First-principles data

Compound	Symmetry	Case	Method	Remark	Work-function shift Δφ with respect to the clean surface [eV]
cubic molybdenum (Mo)	Im-3m, no. 229	platinum as a solute on the (110) face, (5 4 -1) vicinal slab, no reconstruction, steps ∥ [1-11], terraces 11.5 Å across, 1 Pt/8.1 Å of step, Pt-for-Mo substitution in the surface layer at mid-terrace	GGA-PBEsol	converged only to about 0.04 eV	0.02
hexagonal elemental ruthenium (Ru)	P63/mmc, no. 194	atomic I_ads on the (0001) face, (01-19) vicinal, no reconstruction, step B (close-packed, triangular microfacet), alternating A/B steps, average terrace width 10.5 Å, I* in a mid-terrace fcc hollow, CN = 3 (terrace Ru), 1 I/8.1 Å of step	GGA-PBEsol	converged only to about 0.04 eV	-0.19
cubic copper (Cu)	Fm-3m, no. 225	atomic Br_ads on the (111) face, stepped (557) surface, no reconstruction, close-packed A steps separated by 12.4 Å terraces, Br adsorbed every 7.6 Å along the step in a threefold hcp site formed by 2 edge and 1 terrace Cu atoms	GGA-PBEsol	converged only to about 0.04 eV	0.12
Co	Fm-3m	solute Al on the (111) surface, unreconstructed, with the B step (close-packed, with a triangular microfacet), on the vicinal (332) surface with terraces 11.3 Å wide, one Al per 7.3 Å of step, with Al in place of a top-layer Co atom in the terrace's middle	GGA-PBEsol	converged only to about 0.04 eV	-0.02